Simulation summary

At the MGGAC level, As<sub>4</sub>Se<sub>2</sub>S<sub>3</sub> (C2/c, monoclinic) (under uniaxial strain of -3.6% in the [100] direction, other dimensions fixed) (remark: doubtful) shows a k (589 nm) of 0.386. According to PBEsol, Tl4CdHgSi2Te8 (P-42m) (remark: doubtful) has a k (589 nm) of 1.355. According to PBEsol, AuZn5 (F-43m) (remark: doubtful) has a k (589 nm) of 6.177. At the PBEsol level, CoTiCl<sub>6</sub> (cobalt titanium chloride) (R-3, rhombohedral) (remark: doubtful: two programs disagree under PBEsol) shows a k (589 nm) of 0.896. According to r2SCAN, CdI<sub>3</sub> (cadmium iodide) (C2, monoclinic) (remark: doubtful: two programs disagree under PBEsol) has a k (589 nm) of 0.004. According to r2SCAN, SnCdSSe (P2/m, monoclinic) (remark: doubtful) has a k (589 nm) of 2.347. At the PBEsol level, In<sub>4</sub>Al<sub>2</sub>Sb<sub>3</sub>As<sub>3</sub> (P-4m2, tetragonal) (biaxial ε<sub>∥</sub> = -2.4%, (001) plane) (remark: doubtful) shows a k (589 nm) of 1.171. According to HSE06, W<sub>3</sub>MoO<sub>12</sub> (tungsten molybdenum oxide) (I4mm, tetragonal) (under uniaxial strain of +2.4% in the [100] direction, other dimensions fixed) (remark: doubtful) has a k (589 nm) of 0.022. According to rSCAN, Cd4ZnS5 (I-4m2) (-2.4% biaxial strain in the (001) plane) (remark: doubtful) has a k (589 nm) of 0.231. At the PBEsol level, CuCd<sub>2</sub>GaTe<sub>4</sub> (copper cadmium gallium telluride) (Pmn2<sub>1</sub>, orthorhombic) (remark: doubtful) shows a k (589 nm) of 0.754. At the r2SCAN level, Mg<sub>2</sub>Sn<sub>2</sub>STe<sub>3</sub> (P4mm, tetragonal) (remark: doubtful) shows a k (589 nm) of 1.520. At the r2SCAN level, HgSnSTe (I-4m2, tetragonal) (remark: doubtful: two programs disagree under PBEsol) shows a k (589 nm) of 3.172. According to GW (G0W0@r2SCAN), Sr<sub>2</sub>FeAsO<sub>6</sub> (I4/m, tetragonal) (spins antiparallel between neighbouring (110) planes) has a k (589 nm) of 0.000. At the rev-vdW-DF2 level, HfZrSnS3Se3 (Cm) (on the lattice of HfZrTiS3Se3) (remark: doubtful) shows a k (589 nm) of 1.773. According to r2SCAN, beta-tin Si (remark: doubtful) has a k (589 nm) of 4.354. At the PBEsol level, Lu3ScSb4 (Pm-3m) (+3% uniaxial strain along [111], other dimensions held) (remark: doubtful) shows a k (589 nm) of 2.226. According to B3LYP, CdHg<sub>3</sub>MgSe<sub>5</sub> (cadmium mercury magnesium selenide) (Imm2, orthorhombic) (at 3 GPa) (remark: doubtful) has a k (589 nm) of 0.488. According to r2SCAN, KBaHgSb (potassium barium mercury antimonide) (P4/nmm, tetragonal) (remark: doubtful) has a k (589 nm) of 2.752. According to r2SCAN, Ta<sub>6</sub>GaSi (tantalum gallium silicide) (P-6m2, hexagonal) (remark: doubtful: two programs disagree under PBEsol) has a k (589 nm) of 3.526.